Computed values

According to r2SCAN meta-GGA, the (110) surface of TiCo2Hg (Fm-3m) (film 4.3 angstroms in thickness) has an electron work function of 4.38 eV.
At the HSE06 hybrid DFT level, a (010) film of Ca2SnGe (about 9 Å thick (on the ordered crystal's own axes), with Li for the outermost Ca) shows an electron work function of 3.94 eV.